{"compound": "Pb2HfTiO6", "space_group": "Pmm2", "system": "F substituting for O (next to 1 Hf), 8.33% F", "method": "vdW-DF-cx", "net spin magnetization integrated over the cell [μ_B]": 0.917, "largest single-site spin moment (m_max) [μ_B]": 0.406}
{"compound": "rhombohedral Ti2SrBaO6", "space_group": "#160", "system": "neutral O monovacancy (6-fold site), 30-atom supercell", "method": "DFT-PBE", "remark": "doubtful: the moment doesn't fit the electron count, so bands are partly filled on this k-mesh", "net spin magnetization integrated over the cell [μ_B]": 0.792, "largest single-site spin moment (m_max) [μ_B]": 0.092}
{"compound": "monoclinic Cd5Se2Te3", "space_group": "#8", "system": "Bi-on-Te substitution (site 1 of 3), sublattice concentration 1/9", "method": "DFT (LDA)", "remark": "doubtful: the moment doesn't fit the electron count, so bands are partly filled on this k-mesh", "net spin magnetization integrated over the cell [μ_B]": 0.597, "largest single-site spin moment (m_max) [μ_B]": 0.248}
{"compound": "wurtzite InAs", "space_group": "P63mc", "system": "neutral As-on-In antisite, 36-atom cell", "method": "DFT-PBEsol", "remark": "doubtful", "net spin magnetization integrated over the cell [μ_B]": 0.248, "largest single-site spin moment (m_max) [μ_B]": 0.019}
{"compound": "tetragonal TiZrO4", "space_group": "#119", "system": "neutral O monovacancy (next to 2 Ti and 1 Zr), 30-atom supercell at -1% (001) epitaxial strain", "method": "DFT-PBEsol", "remark": "doubtful: the moment doesn't fit the electron count, so bands are partly filled on this k-mesh", "net spin magnetization integrated over the cell [μ_B]": 1.112, "largest single-site spin moment (m_max) [μ_B]": 0.231}
{"compound": "GaIn3As4", "space_group": "R3m", "system": "Sn substituting for As (site 3 of 4), 1 in 16", "method": "DFT-PBE", "remark": "doubtful", "net spin magnetization integrated over the cell [μ_B]": 0.496, "largest single-site spin moment (m_max) [μ_B]": 0.044}
{"compound": "rhombohedral GaIn3S6", "space_group": "#146", "system": "neutral interstitial In, 30-atom supercell", "method": "DFT-r2SCAN", "remark": "doubtful", "net spin magnetization integrated over the cell [μ_B]": 0.364, "largest single-site spin moment (m_max) [μ_B]": 0.044}
{"compound": "tetragonal ZrMg2O4", "space_group": "#122", "system": "N-on-O substitution, with 6.25% nitrogen", "method": "DFT-PBEsol", "net spin magnetization integrated over the cell [μ_B]": 1, "largest single-site spin moment (m_max) [μ_B]": 0.589}
{"compound": "rhombohedral AlInO3", "space_group": "#160", "system": "neutral interstitial In, 35-atom supercell", "method": "RPBE", "remark": "doubtful", "net spin magnetization integrated over the cell [μ_B]": 0.982}
{"compound": "LiYNCl", "space_group": "R3m", "system": "neutral H interstitial, 28-atom cell", "method": "DFT-PBEsol", "net spin magnetization integrated over the cell [μ_B]": 1, "largest single-site spin moment (m_max) [μ_B]": 0.104}
{"compound": "cubic Co3O4", "system": "neutral Co monovacancy (4-fold site), 28-atom supercell", "method": "MS2", "net spin magnetization integrated over the cell [μ_B]": 0.952, "largest single-site spin moment (m_max) [μ_B]": 2.543}
{"compound": "orthorhombic ZnSe2O5", "space_group": "#60", "system": "N-on-O substitution (site 1 of 3), sublattice concentration 1/20", "method": "PBE+D3(BJ)", "net spin magnetization integrated over the cell [μ_B]": 1, "largest single-site spin moment (m_max) [μ_B]": 0.338}